When the band of the skeletal bend at N bonded to two C, Hf and Si (mixed with the skeletal bend at Si bonded to N and three Si; Hf-N stretch of N bonded to two C, Hf and Si; one mode per cell) at the reacting site after the step HfCp(NMe2)3 → Hf(C5H5)(NMe2)2* + NMe2* on adsorbate-free Si(100) with tilted dimers in a p(2×2) arrangement (1.2 nm² supercell) is calculated with rev-vdW-DF2 (remark: the product may have lower forms), the ν̃_harm is 473 cm-1. When the Li–Ag complex (Li_{i}–Ag_{Zn}) in zincite (ZnO) (charge 0, Cs symmetry, local vibrational mode: the 3rd highest of 6, in a phonon gap) is calculated with PBEsol at r2SCAN's lattice (remark: its lab check passed, but had no case like this), the ν_harm is 355 cm-1. We ran r2SCAN+rVV10 on the band of the antisymmetric deformation of CH3 bonded to Si (6 modes per cell) at the reacting site before the step O-H* + HfCl4 → O-HfCl3* + HCl on α-cristobalite SiO2(101) with a trimethylsiloxy grafting density of 2.4 nm⁻² and 2.4 OH groups per nm² (1.6 nm² supercell) (remark: such values missed their lab check in r2SCAN+rVV10; one of several forms of this termination) and found that its mean harmonic wavenumber weighted by IR intensity is 1446 cm-1 and its ν̃_harm with H replaced by ²H is 1044 cm-1. When N on O's site next to a vacancy of Y in cubic Y2O3 (space group Ia-3) (charge -3, C1 symmetry, further mode above the host's phonon bands: the highest of 2, largest on an O with 3 Y as neighbours) is calculated with r²SCAN, the ν_harm is 651 cm-1. When the band of the Hf-Cl stretch of Cl bonded to Hf (the higher in wavenumber of 2 such; one mode per cell) at the reacting site before the step O-H* + O-HfCl3* → (O)2HfCl2* + HCl (earlier: HfCl4 binds at O-H and loses Cl as HCl; one surface proton had also moved) on hydroxylated monoclinic HfO2(001), with 7.6 bridging OH per nm² (1.1 nm² cell) is calculated with rev-vdW-DF2 (remark: such values missed their lab check in r2SCAN+rVV10), the ν̃_harm is 337 cm-1. When the band of the rock of CH3 bonded to N (the 3rd highest in wavenumber of 3 such; 2 modes per cell) at the reacting site after the step N-Hf(NH2)(NMe2)2* + NH3 → N-Hf(NH2)2(NMe2)* + HNMe2 (earlier: Hf(NMe2)4 binds at N-H and loses NMe2 as HNMe2, then NH3 replaces the grafted group's NMe2 with NH2, releasing HNMe2) on (0001) surface of β-Si3N4 bearing 6.0 NH2 and 6.0 NH per square nanometer (1.5 nm² supercell) is calculated with PBEsol (remark: such values missed their lab check in r2SCAN+rVV10; another conformer than in r2SCAN+rVV10; the product may have lower forms), the mean harmonic wavenumber weighted by IR intensity is 1041 cm-1. We ran PBEsol on the band of the antisymmetric Al-N stretch of N bonded to two Al and two C (mixed with the skeletal bend at N bonded to two Al and two C; one mode per cell) at the reacting site before the step SiMe3* → SiMe2* + Me* (earlier: SiMe3(NMe2) dissociates at its bond to NMe2) on clean Al(111) (1.1 nm² supercell) (remark: such values missed their lab check in r2SCAN+rVV10) and found that its ν̃_harm is 399 cm-1. When the N–N complex (N_{i}–N_{i}) in w-AlN (charge 0, C1 symmetry, local vibrational mode: the highest of 3, mainly a stretch of N-N) is calculated with r²SCAN, the ν_harm is 1501 cm-1 and the harmonic LVM frequency (defect nitrogen pair as ¹⁵N¹⁵N instead of ¹⁴N¹⁴N) is 1450 cm-1. We ran PBEsol at r2SCAN's lattice on the Ga–C complex (GaAs–CAs) in ZB GaAs (charge -1, Cs symmetry, local vibrational mode: the highest of 3) (remark: the structure may be metastable in r2SCAN; may depend on the cell's size and k-points) and found that its ν_harm is 576 cm-1. We ran PBEsol on the band of the O-H stretch of OH bonded to three Ti (one mode per cell) at the reacting site before the step O-H* + SiMe3(NMe2) → O-SiMe3* + HNMe2 on TiN(111) with a full layer of O where the next N would be and H on 1/3 of those O (0.9 nm² supercell) (remark: such values missed their lab check in r2SCAN+rVV10; an idealized termination) and found that its ν̃_harm is 3689 cm-1. We ran r²SCAN on the Mn–B complex (MnGa–BGa) in wurtzite GaN (space group #186) (charge +2, Cs symmetry, local vibrational mode: the highest of 8 found about its light atoms) and found that its ν_harm is 926 cm-1 and its harmonic local-mode frequency with boron-10 substituted for the defect's boron-11 atom is 957 cm-1. We ran rev-vdW-DF2 on the band of the C-H stretch of CH2 bonded to C and two Ru (the lower in wavenumber of 2 such; 2 modes per cell) at the reacting site after the step Et* → CH2=CH2* + H* (earlier: Et is adsorbed alone) on clean Ru(0001) (1.0 nm² supercell) (remark: such values missed their lab check in r2SCAN+rVV10; the product may have lower forms) and found that its mean harmonic wavenumber weighted by IR intensity is 2434 cm-1.